Computed values

According to DFT (PBEsol), AuPbSb in F-43m (at the lattice parameters of AuSnSb) has a density of states within about 0.2 eV of the Fermi energy of 0.298 states/eV per atom, an average electron speed at the Fermi level of 7.410 10⁵ m/s, a Voigt–Reuss–Hill shear modulus of 16.85 GPa, an aggregate Young's modulus Y (VRH) of 47.66 GPa, a single-crystal elastic constant C11 of 137.1 GPa and a single-crystal elastic constant C12 of 70.72 GPa.
At the DFT (PBEsol) level, ZrPo in P63/mmc (+0.5% uniaxial strain along [1-100]) shows a density of states within about 0.2 eV of the Fermi energy of 0.332 states/eV per atom, an E_strained − E_unstrained of 0.110 meV/atom and a uniaxial stress σ (positive in tension) of 0.437 GPa.
According to vdW-DF-C09, YHf2Al4 in I4/mmm (+1.6% equibiaxial strain in (001), other strain components zero) has a density of states within about 0.2 eV of the Fermi energy of 0.821 states/eV per atom.
According to DFT-LDA, Ga2TeS in P4/mmm has a density of states within about 0.2 eV of the Fermi energy of 0.355 states/eV per atom and an average electron speed at the Fermi level of 8.847 10⁵ m/s.
At the DFT-LDA level, Hf2NbSb in Ama2 (at the lattice parameters of Ti2NbSb) shows a density of states within about 0.2 eV of the Fermi energy of 1.086 states/eV per atom.
At the r2SCAN meta-GGA level, Mg4Au3In in P4/mmm shows a density of states within about 0.2 eV of the Fermi energy of 0.288 states/eV per atom.
At the SCAN+rVV10 level, Cr3Pd in Pm-3n (remark: doubtful) shows a density of states within about 0.2 eV of the Fermi energy of 1.384 states/eV per atom.
According to HSEsol, Pt2Ni3 in I4/mmm has a density of states within about 0.2 eV of the Fermi energy of 0.431 states/eV per atom, a spin polarization P close to the Fermi level of -46.19 % and a maximum site-projected spin moment of 1.245 μB.
According to MS-B86bl, NbWIrCu in Pmm2 has a density of states within about 0.2 eV of the Fermi energy of 0.603 states/eV per atom and an average electron speed at the Fermi level of 4.301 10⁵ m/s.
According to DFT (PBEsol), Sc2Cu2Al2InSn in Cmmm (biaxial ε∥ = +2.25%, (100) plane) has a density of states within about 0.2 eV of the Fermi energy of 0.448 states/eV per atom and a mean biaxial stress (tension positive) of 3.213 GPa.
According to r2SCAN+rVV10, CoCu4Ag4 in I4/mmm (remark: not the ground state) has a density of states within about 0.2 eV of the Fermi energy of 0.298 states/eV per atom, a spin polarization P close to the Fermi level of -14.39 % and a maximum site-projected spin moment of 1.990 μB.
At the DFT (PBEsol) level, Co2RhNi2Al5 in Amm2 (+0.5% biaxial strain in the (010) plane) shows a density of states within about 0.2 eV of the Fermi energy of 0.535 states/eV per atom, an E_strained − E_unstrained of 0.735 meV/atom and a mean biaxial stress (tension positive) of 1.887 GPa.
At the r2SCAN meta-GGA level, Pt6GaGe in I-42m (biaxial ε∥ = -1.6%, (001) plane) shows a density of states within about 0.2 eV of the Fermi energy of 0.554 states/eV per atom, an E_strained − E_unstrained of 5.611 meV/atom and a mean biaxial stress (tension positive) of -3.829 GPa.
At the PBEsol+SOC level, PdPtNiTe6 in P312 shows a density of states within about 0.2 eV of the Fermi energy of 0.469 states/eV per atom.
According to r2SCAN meta-GGA, RuPt2Ni2Ga5 in P4mm (at the lattice parameters of RuPt2Ni2Al5) has a density of states within about 0.2 eV of the Fermi energy of 0.341 states/eV per atom.
According to OFR2, Pd2AuAgSn4 in P-3m1 (+1.5% uniaxial strain along [0001]) has a density of states within about 0.2 eV of the Fermi energy of 0.354 states/eV per atom and a uniaxial stress σ (positive in tension) of 1.361 GPa.